Simulation summary

| Formula | Symmetry | System | Theory | Remark | Result |
|---|---|---|---|---|---|
| AuPd8 | C2/m, no. 12 | - | DFT-PBEsol | - | density of states N(E) averaged over approximately E_F ± 0.4 eV 1.661 states/eV per atom |
| Al2Cu2NiIrTi2 | P-4m2, no. 115 | neutral Al on the Ir site, 32-atom cell | HSEsol | - | density of states N(E) averaged over approximately E_F ± 0.4 eV 0.303 states/eV per atom |
| PdCr2Te4 | I41/amd | - | DFT-PBEsol | - | unit-cell parameter a 7.852 Å; c 11.05 Å |
| GaO | - | (110)-oriented film, about 9 Å thick | DFT (LDA) | - | electron work function 5.39 eV |
| VPt14Ni | P4/mmm | neutral Pt vacancy (site 5 of 5), 32-atom cell | DFT-r2SCAN | doubtful | density of states N(E) averaged over approximately E_F ± 0.4 eV 1.089 states/eV per atom; total magnetization of the cell 5.348 Bohr magnetons |
| NbTaC2 | P-1, no. 2 | neutral H at an interstitial site, 32-atom cell, from the pure elements | PET-MAD-S 1.6 (machine-learned potential) | - | energy of formation 1.67 eV |
| Pt5In | Cmmm | (010) surface, 17.9 Å film | DFT-HSE06 | - | calculated band-gap energy 0.00 eV |
| Ti5Ge3 | P63/mcm | Cu substituting for Ti (15-fold site), 1 in 20 | vdW-DF3-opt1 | - | density of states N(E) averaged over approximately E_F ± 0.4 eV 0.746 states/eV per atom |